Task: estimate the a learned potential, quasi-harmonic to first order, on a structure that the potential relaxed and DFT didn't result for Pd3Y4 (space group No. 220).
Answer: α_c (300 K, MLIP) 11.2 ×10⁻⁶ K⁻¹

Q: What does HSE06 give for Cd6PtO8 (space group Fm-3m)?
A: The theoretical direct gap E_g^dir is 1.10 eV, the density ρ is 8.16 g/cm³ and the E_compound − E_competing phases is -12 meV atom⁻¹.

Task: estimate the r2SCAN result for GeMoO4 (space group I41/a).
Answer: effective hole mass m_h* along the direction of largest mass 4.46 mₑ, energy separation to the next band at the valence band maximum 0.54 eV, smallest splitting between the lowest and next conduction bands near the conduction band minimum 0.49 eV and minimum energy spacing between the highest and second-highest valence bands near the band edge 0.14 eV

Q: What does HSE06 give for AuCl (space group I41/amd)?
A: The theoretical direct gap E_g^dir is 2.29 eV.

Task: estimate the HSE06 result for P2YbZn2 (space group No. 164).
Answer: theoretical direct gap E_g^dir 1.44 eV

Q: What does DD-r²SCANH give for NaLi(N3)2 (space group C2/m)?
A: The theoretical E_g is 7.3 eV.

Q: What does HSE06 give for Mg2SiO4 (space group I4/mmm)?
A: The theoretical direct gap E_g^dir is 6.29 eV, the density ρ is 3.69 g/cm³ and the E_compound − E_competing phases is 383 meV atom⁻¹.
In experiments on Mg2SiO4 (forsterite, Pnma), the band gap is 7.8 eV and the density is 3.21 g/cm³ (given as specific gravity).

Q: What does r²SCAN with independent particles and HSE06's gap, where absorption reaches 1 per μm give for Ba3Nb6O26Si4 (space group No. 189) (remark: 0.37 eV above the gap)?
A: The photon energy at α = 1 × 10⁴ cm⁻¹ is 4.24 eV.